[DFT-r2SCAN] orthorhombic K5(AsO4)F2 [#38]: hole eff. mass (a direction) = 2.8 mₑ
[r2SCAN + SOC] monoclinic SrLa2PtO6 [#14]: spin-splitting energy ΔE (VB) = 0.00 meV, k-linear spin-splitting coefficient of the valence band = 0.00 eV Å, spin splitting ΔCB = 0.00 meV, k-linear conduction-band spin-splitting coefficient = 0.00 eV Å
[DFT-r2SCAN] orthorhombic Ti4BC2 [#63]: interband contribution to ε2 at 0.5 eV = 55, interband contribution to ε2 at 0.75 eV = 34, interband contribution to ε2 at 1 eV = 25, interband contribution to ε2 at 1.25 eV = 16, interband contribution to ε2 at 1.5 eV = 16, interband contribution to ε2 at 2 eV = 19
[r2SCAN+U+rVV10] CsCuPuCl6 [C2]: magnetization M = 0.4 μ_B/atom
[DFT-r2SCAN] monoclinic Sc6As2Te3Se [#12]: Sc 3d partial density of states at the Fermi level per eV per Sc atom = 0.83, As 4s partial density of states at the Fermi level per eV per As atom = 0.005, As 4p partial density of states at the Fermi level per eV per As atom = 0.050, Te 5s partial density of states at the Fermi level per eV per Te atom = 0.005, Te 5p partial density of states at the Fermi level per eV per Te atom = 0.074, Se 4p partial density of states at the Fermi level per eV per Se atom = 0.033
[r2SCAN+rVV10] NaNbOBr4 [C2]: effective mass of holes in the c direction = 0.87 mₑ, hole effective mass along b = 13 mₑ, effective mass of holes normal to the (100) plane = 15 mₑ
[DFT-r2SCAN] tetragonal PrNi9In2 [#127]: total magnetization excluding 4f moments = 0.00 μB per formula unit
[r2SCAN+rVV10] La4Bi2AsP [P2/m]: DOS(EF) (with SOC) = 0.15 per eV per atom
[DFT-r2SCAN] Fe4CoRhSi2 [P-4m2]: interband contribution to ε2 at 3 eV = 13, interband contribution to ε2 at 5 eV = 8.4
[DFT-r2SCAN] tetragonal CaNbRh2 [#123]: average volume per atom = 18 Å³ per atom
[r2SCAN+U] tetragonal CuCoCrO4 [#91]: effective mass of electrons = 0.89 mₑ
[r2SCAN+U] cubic Cs2AcPuO6 [#225]: absolute value of the nuclear quadrupole coupling constant of oxygen = 3.24 MHz, highest nuclear quadrupole resonance frequency of oxygen = 0.971 MHz
[r2SCAN+rVV10] rhombohedral K4Ce3InSe8 [#166]: magnetisation μ0M = 0.069 T, spin polarisation at the Fermi level = 85 %
[r2SCAN+rVV10 shifted to the HSE06 gap] triclinic C10H7Cl2NO [#2]: refractive index n (λ → ∞) = 1.90, ion-clamped dielectric constant = 3.60, index of refraction n for 589 nm light = 1.98, Δn(λ → ∞) = 0.609, birefringence at 589 nm = 0.728, Abbe number = 13
[r2SCAN+U] triclinic Sr4CoMn2O9 [#1]: conduction-band density-of-states effective mass = 11 mₑ, conduction band effective density of states Nc at 300 K = 9.5e+20 per cm³, energy separation to the next conduction band of the same spin = 0.00 eV, absolute energy difference between the majority- and minority-spin conduction band edges = 0.00 eV, hole effective mass mp* = 7.9 mₑ, m*_DOS,h = 7.2 mₑ
[DFT-r2SCAN] orthorhombic Ga5P3Te2S [#25]: effective mass of electrons = 0.21 mₑ